Simulation summary

1. ScGaO3 [P6_3/mmc]: DFT (r2SCAN) hydrogenic acceptor binding energy 66.76 meV, effective acceptor Bohr radius aA 5.3 Å, hydrogenic donor binding energy 16.31 meV, aB* of a hydrogen-like donor 21.1 Å, effective static dielectric constant seen by a point charge 21.0
2. CsH [Pm-3m]: r2SCAN+rVV10 hydrogenic acceptor binding energy 74.16 meV, effective acceptor Bohr radius aA 8.4 Å, effective static dielectric constant seen by a point charge 11.4